First-principles data

## O interstitial in a TiN(001)/amorphous HfO₂/TiN(001) stack, electrode side of interface 1, 3.2 Å from the interface, 8.6×10¹³ /cm²
HSE06 results
remark: one site in one model; not checked against measurements
E^f at EF of the metal electrode, vs. O₂ molecules: 1.66 eV